Calculated properties

AlHf8 (#139) by PET-OMat-S (machine-learned potential) (remark: without LO-TO splitting) => top optical phonon 241 cm-1